Pt on Al's site in alpha-Al2O3 (R-3c) was studied in DFT-r2SCAN (remark: the spin is unsure), where its local moment on the Pt atom (charge 0, in its PAW sphere) equals 0.60 μB and its local moment on the Pt atom (charge -1, in its PAW sphere) equals 1.33 μB.
Within DFT-r2SCAN, interstitial Pt in α-Si3N4 (P31c) (remark: the spin is unsure; a lower state may be missing) is found to have a local moment on the Pt atom (charge +1, in its PAW sphere) of 0.67 μB and a local moment on the Pt atom (charge -1, in its PAW sphere) of 0.44 μB.